First-principles data

According to r²SCAN, the rhombohedral Li3SSi (0001) surface in R-3m has a γ_surf of 0.4 J/m².
According to r²SCAN, the monoclinic ClHoMoO4 (31-1) surface in C2/m has a γ_surf of 0.5 J/m².
At the r²SCAN level, the (11-2) surface of Gd2MgGeO6 in P21/c shows a γ_surf of 1.4 J/m².
According to r²SCAN, the monoclinic HI5Mo3O (11-1) surface in C2/c has a γ_surf of 0.1 J/m².
According to r²SCAN, the cubic Be2Mo (311) surface in Fd-3m has a γ_surf of 3.3 J/m².
At the r²SCAN+rVV10 level, the (10-11) surface plane of rhombohedral scandium oxyfluoride (ScOF) in R-3m shows a γ_surf of 0.9 J/m².
According to r²SCAN, the monoclinic OsP4Si2 (10-2) surface in Pc has a γ_surf of 1.5 J/m².
According to r²SCAN, the triclinic Ag15AlCd8Ge7MgSe32 (10-1) surface in P1 has a γ_surf of 0.3 J/m².
According to r²SCAN+rVV10, the tetragonal Br4CdPb (211) surface in I41/a has a γ_surf of 0.3 J/m².
According to r²SCAN+rVV10, the trigonal PtS4Ti (11-20) surface in P3m1 has a γ_surf of 1.2 J/m².
According to r²SCAN, the (10-11) surface of Sc2Zr2Mn3Fe3Ru2 in P-6m2 has a γ_surf of 2.1 J/m².
At the r²SCAN level, the (001) surface of Co3Ir2Ga4Al in C2/m shows a γ_surf of 1.6 J/m².
At the r²SCAN level, the triclinic Ga3N3OZn (100) surface in P1 shows a γ_surf of 1.6 J/m².
According to r²SCAN, the trigonal AlNiSi (0001) surface in P3m1 (nonmagnetic calculation) has a γ_surf of 1.6 J/m².
According to r²SCAN, the tetragonal Ag3GaSc4 (100) surface in P4/mmm has a γ_surf of 1.3 J/m².
At the r²SCAN level, the (0001) surface of LiNbO2 in P63/mmc (another cut) (remark: may be polar) shows a γ_surf of 2.3 J/m².
According to r²SCAN, the monoclinic Eu3GaO (021) surface in P21/m has a γ_surf of 0.7 J/m².
At the r²SCAN+rVV10 level, the monoclinic NaNbTe2 (111) surface in P21/m shows a γ_surf of 0.5 J/m².
According to r²SCAN, the (011) surface of Na2S2O7 in P-1 has a γ_surf of 0.2 J/m².
At the r²SCAN level, the monoclinic F7HfLa (100) surface in P21/c shows a γ_surf of 0.3 J/m².
At the r²SCAN+rVV10 level, the (101) surface plane of orthorhombic calcium scandate (CaSc2O4) in Pnma shows a γ_surf of 1.7 J/m².
According to r²SCAN, the rhombohedral AgCl2Na (10-11) surface in R-3m has a γ_surf of 0.3 J/m².
At the r²SCAN level, the tetragonal PbTa2 (001) surface in P4/nmm shows a γ_surf of 0.2 J/m².
At the r²SCAN level, the (001) surface of NbCo5 in P4/mmm shows a γ_surf of 2.4 J/m².